Na interstitial in a-AlN, EF = Eg/2 above the VBM; DD-PBE0 on r²SCAN geometries (remark: not checked against measurements; a learned potential made the glass); stable charge state q 1 e
single La interstitial in amorphous SiOₓ, x = 1.5, EF = Eg/2 above the VBM; DD-PBE0 on r²SCAN geometries (remark: not checked against measurements; the glass is a bond-switching model); stable charge state q 1 e
Ru interstitial in a-Zn2SiO4, EF = Eg/2 above the VBM; PBEsol on r²SCAN geometries (remark: not checked against measurements; a learned potential made the glass); stable charge state q 1 e
Mo interstitial in a-AlN, EF = Eg/2 above the VBM; HSE06 on r²SCAN geometries (remark: not checked against measurements; a learned potential made the glass); stable charge state q 1 e
interstitial Cd solute atom in hydrogenated amorphous silicon carbonitride SiCN:H (39% H), EF = Eg/2 above the VBM; DD-PBE0 on r²SCAN geometries (remark: not checked against measurements; the glass is a bond-switching model; no lower charge was tried); stable charge state q 0.00 e
cubic Ge (space group Fd-3m, No. 227), 90° Shockley partial dislocation with an Li interstitial, Burgers vector 1/6⟨112⟩, line along ⟨110⟩, glide plane (111), core structure: glide set, with the double-period reconstruction, one defect per 16.1 Å of line; HSE06 on r²SCAN geometries (remark: not checked against measurements; an electronic state is unsure); equilibrium charge state q at the dislocation core for EF = E_VBM + Eg/2 1 e; equilibrium charge state q in the bulk for EF = E_VBM + Eg/2 1 e
Cs interstitial in a-Al2O3, EF = Eg/2 above the VBM; DD-PBE0 on r²SCAN geometries (remark: not checked against measurements; a learned potential made the glass); stable charge state q 1 e
Al interstitial in a-Ta3N5, EF = Eg/2 above the VBM; HSE06 on r²SCAN geometries (remark: not checked against measurements; a learned potential made the glass); stable charge state q 3 e
cubic GaAs (space group F-43m, No. 216), tellurium on the arsenic sublattice at the Ga-core 30° Shockley partial dislocation, Burgers vector 1/6⟨112⟩, line along ⟨110⟩, glide plane (111), core structure: glide set, with its core atoms paired along the line, one defect per 16.0 Å of line; HSE06 on r²SCAN geometries (remark: not checked against measurements); equilibrium charge state q at the dislocation core for EF = E_VBM + Eg/2 1 e; equilibrium charge state q in the bulk for EF = E_VBM + Eg/2 1 e
Cu interstitial in a-WO3, EF = Eg/2 above the VBM; HSE06 on r²SCAN geometries (remark: not checked against measurements; a learned potential made the glass); stable charge state q 2 e
cubic Si (space group Fd-3m, No. 227), 30° Shockley partial dislocation with an S interstitial, Burgers vector 1/6⟨112⟩, line along ⟨110⟩, glide plane (111), core structure: glide set, with its core atoms paired along the line, one defect per 15.4 Å of line; HSE06 on r²SCAN geometries (remark: not checked against measurements); equilibrium charge state q at the dislocation core for EF = E_VBM + Eg/2 0.00 e; equilibrium charge state q in the bulk for EF = E_VBM + Eg/2 0.00 e
hexagonal GaN (space group P6_3mc, No. 186), interstitial Ni at the threading screw (c-type) dislocation, Burgers vector b = [0001], ξ ∥ [0001], most stable core structure found, defect spacing of 10.4 Å along the dislocation line; HSE06 on r²SCAN geometries (remark: not checked against measurements); equilibrium charge state q at the dislocation core for EF = E_VBM + Eg/2 1 e; equilibrium charge state q in the bulk for EF = E_VBM + Eg/2 1 e; charge transition level ε(+1/0) at the dislocation core, relative to the bulk VBM 1.71 eV; charge transition level ε(0/-1) at the dislocation core, relative to the bulk VBM 2.53 eV; charge transition level ε(+2/+1) in the bulk, relative to the VBM 1.30 eV; charge transition level ε(+1/0) in the bulk, relative to the VBM 2.35 eV